Computed values

BaAl2Ge2 in P-3m1, #164 by r²SCAN → net spin moment 0.00 μB/atom
Li2BaMg3 in P6/mmm, #191 by r²SCAN+rVV10 → net spin moment 0.11 μB/atom
ordered DySe0.5S0.5 in R3m, #160 by r²SCAN+rVV10 (remark: 4f moments left out) → net spin moment 0.00 μB/atom
Ag2CdGeTe2S2 in C2, #5 by HSE → net spin moment 0.00 μB/atom
half-Heusler ZrNiSn in F-43m by r²SCANh → net spin moment 0.00 μB/atom
BiInO2 in R-3m by r²SCAN+rVV10 → net spin moment 0.00 μB/atom
PbZrS3 in Pnma, #62 by r²SCAN → net spin moment 0.00 μB/atom
Ba2Sb2O7 in Imma, #74 by HSE → net spin moment 0.00 μB/atom